DFT (r2SCAN) gives Sc3Co7Ni2 (R-3m) a Bader partial charge averaged over Sc sites of 1.54 e, a Bader partial charge averaged over Co sites of -0.52 e and a Bader partial charge averaged over Ni sites of -0.49 e.
DFT (r2SCAN) predicts that Co3Ni (Pm-3m) has a Bader partial charge averaged over Co sites of 0.08 e and a Bader partial charge averaged over Ni sites of -0.23 e.
r2SCAN+U predicts that TlNpSbO6 (Imma) has a Bader partial charge averaged over Tl sites of 0.86 e, a Bader partial charge averaged over Np sites of 2.90 e, a Bader partial charge averaged over Sb sites of 3.12 e and a Bader partial charge averaged over O sites of -1.15 e.
r2SCAN+rVV10 gives TlBa2LaSe4 (P2/m) a Bader partial charge averaged over Tl sites of 0.49 e, a Bader partial charge averaged over Ba sites of 1.43 e, a Bader partial charge averaged over La sites of 1.86 e and a Bader partial charge averaged over Se sites of -1.30 e.
DFT (r2SCAN) predicts that La2Ni4BiAs3 (P-4m2) has a Bader partial charge averaged over La sites of 1.54 e, a Bader partial charge averaged over Ni sites of -0.21 e, a Bader partial charge averaged over Bi sites of -0.02 e and a Bader partial charge averaged over As sites of -0.75 e.
r2SCAN+U gives RbBa2Cr2F11 (I4/mmm) a Bader partial charge averaged over Rb sites of 0.94 e, a Bader partial charge averaged over Ba sites of 1.74 e, a Bader partial charge averaged over Cr sites of 2.04 e and a Bader partial charge averaged over F sites of -0.77 e.
DFT (r2SCAN) predicts that Sc3TiAl8 (R3m) has a Bader partial charge averaged over Sc sites of 1.36 e, a Bader partial charge averaged over Ti sites of 0.90 e and a Bader partial charge averaged over Al sites of -0.62 e.
r2SCAN+rVV10 predicts that BaThI6 (Cc) has a Bader partial charge averaged over Ba sites of 1.52 e, a Bader partial charge averaged over Th sites of 2.25 e and a Bader partial charge averaged over I sites of -0.63 e.
DFT (r2SCAN) predicts that LaCuSi3 (Cmmm) has a Bader partial charge averaged over La sites of 1.42 e, a Bader partial charge averaged over Cu sites of -0.44 e and a Bader partial charge averaged over Si sites of -0.33 e.
DFT (r2SCAN) gives CaAg4Al6 (P-6m2) a Bader partial charge averaged over Ca sites of 1.42 e, a Bader partial charge averaged over Ag sites of -2.01 e and a Bader partial charge averaged over Al sites of 1.11 e.
DFT (r2SCAN) predicts that PdRuO4 (Cmmm) has a Bader partial charge averaged over Pd sites of 1.54 e, a Bader partial charge averaged over Ru sites of 1.98 e and a Bader partial charge averaged over O sites of -0.88 e.
DFT (r2SCAN) gives CoRhAl2 (P4/mmm) a Bader partial charge averaged over Co sites of -1.93 e, a Bader partial charge averaged over Rh sites of -2.14 e and a Bader partial charge averaged over Al sites of 2.03 e.
DFT (r2SCAN) predicts that Tl2Ni(CN)4 (P21/c) has a Bader partial charge averaged over Tl sites of 0.82 e, a Bader partial charge averaged over Ni sites of 0.72 e, a Bader partial charge averaged over C sites of 0.84 e and a Bader partial charge averaged over N sites of -1.44 e.
DFT (r2SCAN) predicts that Fe6Pd12Zn (R-3) has a Bader partial charge averaged over Fe sites of 0.67 e, a Bader partial charge averaged over Pd sites of -0.38 e and a Bader partial charge averaged over Zn sites of 0.53 e.
DFT (r2SCAN) gives LaZrTaIr2 (I-4m2) a Bader partial charge averaged over La sites of 1.48 e, a Bader partial charge averaged over Zr sites of 1.50 e, a Bader partial charge averaged over Ta sites of 1.07 e and a Bader partial charge averaged over Ir sites of -2.03 e.
r2SCAN+rVV10 predicts that C12H12AlCl2N (P21) has a Bader partial charge averaged over N sites of -1.27 e, a Bader partial charge averaged over H sites of 0.06 e, a Bader partial charge averaged over Al sites of 2.43 e, a Bader partial charge averaged over C sites of -0.02 e and a Bader partial charge averaged over Cl sites of -0.83 e.